[HSE06 on r2SCAN geometries] InGaZnO4 in the amorphous phase, Ga atom (bonded to 4 O; 3.26 Å from the defect) at an O vacancy holding two H (charge 0; as two H on metals; the missing O was bonded to 2 In and 1 Zn; nearest metals In at 2.0 Å, In at 2.4 Å, Zn at 3.2 Å, Ga at 3.3 Å and Ga at 3.6 Å) (remark: such values missed their lab check; a learned potential made the glass): ⁷¹Ga QCC (C_Q) = 26.2 MHz